DFT results

crystal, case, functional, result
transition state for the insertion reaction SiHCl3 + GeH2 → GeH2ClSiHCl2 in the gas phase, on the singlet potential energy surface, ωB97X-D3(BJ), bond-breaking Si···Cl distance 2.14 angstrom; MBO of the breaking Si–Cl bond 0.92; length of the developing silicon–germanium bond 2.73 angstrom; Mayer bond order of the forming Si-Ge bond 0.44; length of the developing germanium–chlorine bond 2.53 angstrom; Mayer bond order of the forming Ge-Cl bond 0.39
the reactant complex of the gas-phase oxidative addition Ru(CH2CHCH2)2 + SiH2Cl2 → Ru(CH2CHCH2)2(SiH2Cl)Cl, singlet, ωB97X-D3(BJ), Si–Cl separation for the bond that undergoes scission in the reaction 2.10 angstrom; Mayer bond order of the Si–Cl bond broken in the reaction 1.06; r(Ru–Si) for the bond made in the reaction 2.27 angstrom; Ru-Si Mayer bond order (bond formed by the reaction) 0.90; r(Ru–Cl) for the bond made in the reaction 3.55 angstrom; Ru-Cl Mayer bond order (bond formed by the reaction) 0.05
gas-phase TS for protolytic formation of SiHCl(NH2)2 from SiHCl2NH2 and NH3 with release of HCl, on the singlet potential energy surface, ωB97X-D3(BJ), bond-breaking Si···Cl distance 3.19 angstrom; MBO of the breaking Si–Cl bond 0.15; bond-breaking H···N distance 1.19 angstrom; MBO of the breaking H–N bond 0.56; length of the developing silicon–nitrogen bond 1.81 angstrom; Mayer bond order of the forming Si-N bond 0.90
saddle point for the gas-phase TiH3Cl + SiH4 → TiH4 + SiH3Cl ligand-exchange reaction, on the singlet potential energy surface, ωB97X-D3(BJ), length of the developing silicon–chlorine bond 2.27 angstrom; Mayer bond order of the forming Si-Cl bond 0.70